DFT results

D03 TaW$_{3}$(110) surface, film thickness 9.0 Å by PBE → work function φ 4.77 eV